We ran LDA on Nb$_{5}$Cu$_{4}$Si$_{4}$ [I4/m] and found that its shear modulus is 111 GPa and its Young's modulus is 282 GPa.
When TbOBr [P4/nmm] is calculated with r2SCAN, the volume is 21.1 Å³/atom.
We ran r2SCAN on a (010)-oriented TbY$_{2}$Ni surface [Pnma] and found that its surface energy is 1.10 J/m2.
We ran HSE06 on In$_{2}$TeSe$_{2}$ [Cc] and found that its theoretical least direct gap is 0.92 eV and its theoretical band gap with spin-orbit coupling is 0.86 eV.